Simulation summary

Pd4Pt2Ge3 [#38] by vdW-DF2 → atomic volume 17 A^3/atom
Pt4GaSn [P4/mmm], (101) surface, 6.8 Å film by HSE06 → calculated E_gap 0.0 eV
CaYS2 [#166], point defect Ta_Ca, 1 in 7 by PBEsol → average DOS within approximately ±0.4 eV of the Fermi level 0.312 states/eV per atom
YCu2Si2, film, in (100) orientation,, about 8 Å thick, with Ag for the outermost Cu by PBEsol → work function Φ 4.4 eV